Computed values

SCAN gives a (110) slab of zinc-blende CdS (#216) (12.4 Å thick film) (remark: doubtful: it includes the strain energy of another functional's geometry) a surface energy of 0.47 J/m2.
DFT (LDA) predicts that a (110) slab of L10 NiFe (8.9 Å thick film) (remark: doubtful: it includes the strain energy of another functional's geometry) has a surface energy of 3.00 J/m2.
DFT (r2SCAN) predicts that the (11-20) surface of InAlNSb (P3m1) (7.8 Å film) (remark: doubtful: it includes the strain energy of another functional's geometry) has a surface energy of 0.18 J/m2.
MACE-MPA-0 (machine-learned potential) gives a (010) slab of Ba₃Al₂Si₂ (#71) (5.0 Å thick film) a surface energy of 0.49 J/m2.
DFT (PBEsol) gives a (101) slab of Co₂B (#140) (8.0 Å thick film) a surface energy of 3.13 J/m2.
revPBE predicts that a (100) slab of PdNiSi₂ (#31) (10.2 Å thick film) (remark: doubtful: it includes the strain energy of another functional's geometry) has a surface energy of 1.55 J/m2.
DFT (PBEsol) gives a (0001) slab of alpha-quartz SiO₂ (5.5 Å thick film) a surface energy of 2.39 J/m2. In the lab, SiO2 (quartz, P3121) shows a mean surface energy of 0.78 J/m² (powder).
DFT (PBE) gives the (010) surface of NbSn2 (Fddd) (4.9 Å film) (remark: doubtful: it includes the strain energy of another functional's geometry) a surface energy of 0.98 J/m2.
SevenNet-l3i5 (machine-learned potential) gives a (112̄0) slab of Ta₂AsP (#187) (6.7 Å thick film) a surface energy of 1.87 J/m2.
EAM (force field) gives a (100) slab of D022 TaAl₃ (#139) (3.9 Å thick film) a surface energy of 1.14 J/m2.
DFT (r2SCAN) predicts that a (112̄0) slab of Na₂ClBr (#166) (11.9 Å thick film) has a surface energy of 0.35 J/m2.
DFT (r2SCAN) gives a (001) slab of C11b MoSi₂ (15.7 Å thick film) (remark: doubtful: it includes the strain energy of another functional's geometry) a surface energy of 2.41 J/m2.